Simulation summary

| crystal | symmetry | system | functional | remark | result |
|---|---|---|---|---|---|
| Ga$_3$AlP$_3$Sb | P3m1 | substitutional nickel on the aluminum site (NiAl) (next to 3 P and 1 Sb), 1 of 6 replaced | DFT-r2SCAN | - | ΔE$_{sub}$ 1.6 eV |
| FeCo4Ni2Pd | Pm | - | DFT-r2SCAN | - | net spin moment 1.5 μB per atom |
| Ag2V3S6Te | P-62m | - | DFT-PBEsol | - | N(E) within ~0.4 eV of E$_F$ 0.431 states/eV per atom |
| AgAlS2 | P3m1 | Bi substituting for Ag, 1 in 9 | DFT-r2SCAN | - | cell length a 3.526 angstrom; unit-cell edge length c 7.010 angstrom; average bond length at the dopant site (4 nearest neighbors) 2.993 angstrom; per-atom volume change ΔV/V$_0$ 2.854 % |
| TiNbWAl | F$\bar{4}$3m | - | r²SCAN+SOC | - | volume per atom 16 Å³/atom |
| Y$_3$MoC$_3$ | Cmcm | neutral vacancy on the yttrium sublattice (VY) (site 1 of 2), simulation box of 28 atoms | r²SCAN+SOC | - | N(E) within ~0.4 eV of E$_F$ 0.246 states/eV per atom |
| Mg$_2$SiO$_4$ | Fd$\bar{3}$m | substitutional platinum on the silicon site (PtSi), 1 of 8 replaced | PBEsol+SOC | - | net spin magnetisation per cell 2.017 Bohr magnetons; largest atomic spin magnetic moment 1.034 Bohr magnetons; max. abs. orbital moment on a single atom 0.185 Bohr magnetons |
| Y$_4$CTe$_2$(110) surface | C2/m | slab thickness = 10.9 Å | DFT-HSE06 | doubtful: it includes the strain energy of another functional's geometry | E$_{surf}$ 1.0 J/m² |
| Ba$_3$Ge$_4$(010) surface | Immm | slab thickness = 12.4 Å | HISS | - | work function φ 3.3 eV |
| FeCuSb$_2$Te$_2$ | Pmc2$_1$ | - | DFT-HSE06 | not the ground state | volume per atom 29 Å³/atom |
| Co$_2$NiCu$_2$(110) surface | I4mm | slab thickness = 3.5 Å | vdW-DF-cx | doubtful: it includes the strain energy of another functional's geometry | E$_{surf}$ 2.8 J/m² |
| SrSn$_2$Te$_3$ | Pmc2$_1$ | substitutional bismuth on the tin site (BiSn) (6-fold site), 1 of 8 replaced | PET-OMat-S (machine-learned potential) | - | ΔE$_{sub}$ 0.6 eV |
| Y$_4$Zn$_3$Al(10$\bar{1}$0) surface | R$\bar{3}$m | slab thickness = 4.3 Å | DFT-PBEsol | - | computed energy band gap 0.0 eV |
| AgCo$_3$CuAl$_3$ | P4mm | - | SevenNet-l3i5 (machine-learned potential) | doubtful: it relaxed to a cell whose proportions differ from the given one's by over 8% | volume per atom 13 Å³/atom |
| CaAl$_4$(100) surface | I4/mmm | slab thickness = 10.7 Å | DFT-r2SCAN | - | mean nearest-neighbour (NN) spacing 2.744 angstrom; z$_{max}$ − z$_{min}$ of the slab's atomic positions 8.994 angstrom; minimum interatomic distance 2.542 angstrom |
| Rb2Pt4Se3S3 | P1 | - | DFT-PBEsol | - | excess enthalpy over a mechanical mixture of R$\bar{3}$m RbPt$_2$Se$_3$ and R$\bar{3}$m RbPt$_2$S$_3$ 2.811 meV per atom |
| K$_2$RhF$_6$ | P$\bar{3}$m1 | - | DFT-HSE06 | - | largest atomic spin magnetic moment 0.801 Bohr magnetons |
| Sc$_6$Ge$_2$PTe$_3$ | C2/m | - | DFT-r2SCAN | - | volume per atom 23 Å³/atom |
| Co$_2$PtNiAl$_2$ | P4mm | - | MACE-MPA-0 (machine-learned potential) | - | bulk modulus K 188 GPa |
| Li2BaAsP | Fmm2 | - | LDA (VWN) | doubtful: the gap is so narrow that the bands may be crossed or inverted | computed energy band gap 0.1 eV |
| YInGaN3 | - | (100) film, about 11 Å thick (on the ordered crystal's own axes), with Sb for the outermost N | AM05 | - | electron affinity (EA) 3.8 eV |
| MgAg$_2$Cu(100) surface | I$\bar{4}$m2 | slab thickness = 7.9 Å | DFT-PBEsol | - | computed energy band gap 0.0 eV |
| Sc$_5$SnBi$_4$(100) surface | I4/m | slab thickness = 9.4 Å | HISS | - | work function φ 4.5 eV |
| Hf$_2$Ti$_3$Rh | R$\bar{3}$m | neutral vacancy on the titanium sublattice (VTi), 24-atom simulation cell, with respect to the elemental phases | DFT-PBEsol | - | formation enthalpy 2.5 eV |
| Ca$_2$ZnO$_3$(100) surface | Cmc2$_1$ | slab thickness = 11.2 Å | DFT (LDA) | doubtful: it includes the strain energy of another functional's geometry | E$_{surf}$ 1.0 J/m² |
| Fe$_7$Co(11$\bar{2}$0) surface | P$\bar{6}$m2 | slab thickness = 3.6 Å | DFT-r2SCAN | doubtful: the cells may differ in a second way, such as a distortion that only some of them made, so their differences needn't come from the stated change | net spin moment 2.9 μB per atom |
| Sc2Te3 | C2/m | (010) surface, 18.2 Å film | r²SCAN+SOC | - | E$_{vac}$ − E$_{VBM}$ 4.8 eV |
| Zr2PtSi2 | Immm | - | DFT-PBEsol | - | lowest zone-center optical phonon frequency (negative if imaginary) 117.1 1/cm |
| Zr$_6$In$_2$N | Fm$\bar{3}$m | - | DFT-r2SCAN | - | ΔE$_f$ -0.6 eV atom⁻¹ |
| Ga3N2P | P3m1 | (11-20) surface, 10.2 Å film | DFT-HSE06 | - | electron affinity (EA) 4.0 eV |
| BaPt2Al2 | P4/nmm | - | HSE03+SOC | - | N(E) within ~0.2 eV of E$_F$ 0.509 states/eV per atom |
| Chevrel-phase YMo$_6$S$_8$ | - | neutral native yttrium interstitial (Y$_\text{i}$), simulation box of 30 atoms | DFT-HSE06 | doubtful: the average over energy may be far from the value at the Fermi level itself, and can even change the other way | N(E) within ~0.4 eV of E$_F$ 0.139 states/eV per atom |